| Compound | Symmetry | Case | Theory | Result |
|---|---|---|---|---|
| NiSe | P42/mmc | -3% uniaxial strain along [001] | r²SCAN | mean transverse strain 1.391 % |
| SiGe2 | P3m1 | - | PET-OMAD-S (machine-learned potential) | formation energy 0.01 eV per atom |
| HfSnO$_{4}$ | No. 115 | - | GGA-PBEsol | electron effective mass 0.29 electron masses |
| InS | - | ultrathin sheet, +3% in-plane biaxial strain | PBEsol+D3 | ionization energy 6.26 eV |